Calculated properties

PPtS (space group P2₁3), Se_S center, 1 in 16 by DFT-PBEsol -> D(E) averaged from about 0.4 eV below to about 0.4 eV above EF 0.473 states/eV per atom
TiNb2N3 (space group P-6m2) by LAK -> D(E) averaged from about 0.4 eV below to about 0.4 eV above EF 0.349 states/eV per atom
As₃La₈PS₄ (space group R-3m), Asᵢ[0] center, 32-atom cell by DFT-PBEsol (remark: doubtful: a label or description may not fit the structure that was computed) -> D(E) averaged from about 0.4 eV below to about 0.4 eV above EF 0.309 states/eV per atom
Mg2Ir2Al (space group Immm) by DFT (LDA) -> D(E) averaged from about 0.4 eV below to about 0.4 eV above EF 0.392 states/eV per atom
Ba3FeSn2O9 (space group P-3m1) by DFT-PBEsol -> D(E) averaged from about 0.4 eV below to about 0.4 eV above EF 0.153 states/eV per atom, spin polarisation near the Fermi level 18.41 %, maximum atom-resolved spin moment 3.105 μ_B
NdPt₅ (space group P6/mmm), Sc_Nd center, 1 in 6 by DFT-PBEsol -> D(E) averaged from about 0.4 eV below to about 0.4 eV above EF 1.463 states/eV per atom, spin polarisation near the Fermi level 56.12 %, M_tot per cell 15.71 μ_B, maximum atom-resolved spin moment 3.186 μ_B
C₅Hf₄Nb (space group I4/m), W_Nb center, 1 in 4 by DFT (LDA) -> D(E) averaged from about 0.4 eV below to about 0.4 eV above EF 0.240 states/eV per atom
CuF₃Rb (space group Cmmm) by r2SCAN+SOC -> D(E) averaged from about 0.4 eV below to about 0.4 eV above EF 0.286 states/eV per atom
CaCu₂P₂Sr (space group P-3m1), Ca_Cu[0] center, 24-atom cell by hybrid DFT (HSE06) -> D(E) averaged from about 0.4 eV below to about 0.4 eV above EF 0.273 states/eV per atom
AlCTi₃ (space group R-3m), Se_C center, 1 in 7 by r2SCAN+D3(BJ) -> D(E) averaged from about 0.4 eV below to about 0.4 eV above EF 0.766 states/eV per atom
N₅O₂Zr₅ (space group C2/m), Va_N[0] center (5-fold site), 36-atom cell by DFT-PBEsol (remark: doubtful: the average over energy may be far from the value at the Fermi level itself, and can even change the other way) -> D(E) averaged from about 0.4 eV below to about 0.4 eV above EF 0.149 states/eV per atom
La2Ir4GaAs3 (space group P-4m2), neutral La vacancy, 30-atom cell by DFT (r2SCAN) -> D(E) averaged from about 0.4 eV below to about 0.4 eV above EF 0.489 states/eV per atom
As₃STe₄Y₈ (space group R-3m) by DFT (r2SCAN) -> D(E) averaged from about 0.4 eV below to about 0.4 eV above EF 0.365 states/eV per atom
Ag₂Al₇La₃ (space group R-3m) by DFT-PBEsol -> D(E) averaged from about 0.4 eV below to about 0.4 eV above EF 0.418 states/eV per atom
Al₄IrPt₃Y₂ (space group P-4m2) by TM -> D(E) averaged from about 0.4 eV below to about 0.4 eV above EF 0.543 states/eV per atom
Cu₂Ni (space group P-3m1), Va_Ni[0] center, 27-atom cell by r2SCAN+rVV10 -> D(E) averaged from about 0.4 eV below to about 0.4 eV above EF 0.610 states/eV per atom, spin polarisation near the Fermi level -39.52 %, maximum atom-resolved spin moment 0.562 μ_B
D022 Al₃Ta, Pt_Al center (site 2 of 2), 1 in 27 by TM -> D(E) averaged from about 0.4 eV below to about 0.4 eV above EF 0.276 states/eV per atom
Zr10Ti2PdIn3 (space group Pmm2), far pair by DFT (r2SCAN) -> D(E) averaged from about 0.4 eV below to about 0.4 eV above EF 1.040 states/eV per atom, pair association energy (negative favors association) -0.084 eV
CaZn₂ (space group P6₃/mmc), Va_Zn[0] center (12-fold site), 36-atom cell by vdW-DF3-opt1 -> D(E) averaged from about 0.4 eV below to about 0.4 eV above EF 0.487 states/eV per atom
Al₇La₆ (space group R-3m) by DFT (LDA) -> D(E) averaged from about 0.4 eV below to about 0.4 eV above EF 0.679 states/eV per atom
Al₂Cu₉Sc (space group C2/m), Va_Al[0] center, 36-atom cell by DFT (LDA) -> D(E) averaged from about 0.4 eV below to about 0.4 eV above EF 0.451 states/eV per atom
ordered Sn₀.₄Si₀.₂Ge₀.₄ (space group Cm) by hybrid DFT (HSE06) -> D(E) averaged from about 0.4 eV below to about 0.4 eV above EF 0.025 states/eV per atom
D019 Ir₃W (space group P6₃/mmc), Y_W center, 25% Y by LAK -> D(E) averaged from about 0.4 eV below to about 0.4 eV above EF 0.412 states/eV per atom
Al₂Cu₃Ni (space group P3m1) by r2SCAN-L (remark: doubtful: a missing or small moment may come from starting with too little spin, or none) -> D(E) averaged from about 0.4 eV below to about 0.4 eV above EF 0.526 states/eV per atom
CMo₂ (space group P-31m), Fe_Mo center, 1 in 18 by DFT (r2SCAN) -> D(E) averaged from about 0.4 eV below to about 0.4 eV above EF 0.595 states/eV per atom, spin polarisation near the Fermi level -3.84 %, M_tot per cell 3.056 μ_B, maximum atom-resolved spin moment 2.791 μ_B
La2Au7Al3 (space group P2/m), Pb substituting for Al (next to 2 Al and 6 Au), 1 in 6 by hybrid DFT (HSE06) -> D(E) averaged from about 0.4 eV below to about 0.4 eV above EF 0.349 states/eV per atom
FeNiZn₂ (space group P4mm), Fe_Zn[0] center (next to 4 Ni and 8 Zn), 32-atom cell by DFT (r2SCAN) -> D(E) averaged from about 0.4 eV below to about 0.4 eV above EF 0.476 states/eV per atom, spin polarisation near the Fermi level -39.37 %, maximum atom-resolved spin moment 2.977 μ_B
K₂Ni₄Se₃Te (space group Amm2) by MS1 -> D(E) averaged from about 0.4 eV below to about 0.4 eV above EF 0.724 states/eV per atom
Cu₂Pd₇ (space group P-31m), Va_Pd[0] center (next to 6 Cu and 6 Pd), 27-atom cell by DFT-PBEsol -> D(E) averaged from about 0.4 eV below to about 0.4 eV above EF 1.265 states/eV per atom
ω-B₂W, vanadium on the W site, 1 in 16 by r2SCAN+rVV10 -> D(E) averaged from about 0.4 eV below to about 0.4 eV above EF 0.254 states/eV per atom
Re₈Sc₃U (space group P3m1), Re_Sc[0] center (next to 12 Re, 1 Sc and 3 U), 36-atom cell by DFT (LDA) -> D(E) averaged from about 0.4 eV below to about 0.4 eV above EF 1.113 states/eV per atom, M_tot per cell 0.000 μ_B, maximum atom-resolved spin moment 0.000 μ_B
AgBa₂In₂ (space group C2/m), Cd_In center (3-fold site), 1 in 12 by DFT-PBEsol -> D(E) averaged from about 0.4 eV below to about 0.4 eV above EF 0.610 states/eV per atom